ωB97X-D3(BJ) gives gaseous PdF(acac)⁺ (doublet, cation of: (acetylacetonato)fluoropalladium) a r(Pd-F) of 1.835 Å, a center-to-ligand d_min(Pd–O) of 2.007 Å, a center-to-ligand d_max(Pd–O) of 2.021 Å, a smallest F–Pd–O valence angle of 92 °, a largest angle subtended at Pd by F and O of 176 ° and an angle subtended at Pd by two O atoms of 92 °.